DFT results

According to GFN1-xTB (tight binding), SnSi4Ge5 in Cm (+4.5% uniaxial strain along [001], other dimensions held) has a total energy per atom referenced to zero strain of 18.56 meV per atom and a stress along the uniaxial loading direction (positive for tension) of 5.259 GPa.
According to PET-OMat-S (machine-learned potential), a 2D sheet of MoReS2Se2 (-0.8% in-plane biaxial strain) has a total energy per atom referenced to zero strain of 1.330 meV per atom and a mean in-plane stress (σxx + σyy)/2 (negative in compression) of -0.916 N/m.
According to EAM (force field), monoclinic ordered W0.625Mo0.375 in P2 ([001], [010] shear strain component = +2.25%) has a total energy per atom referenced to zero strain of 3.548 meV per atom and a τ of 3.194 GPa.
According to GGA-PBEsol, hexagonal FePd in P63/mmc ((0001)-plane biaxial strain: +1%) (remark: doubtful) has a total energy per atom referenced to zero strain of 2.762 meV per atom.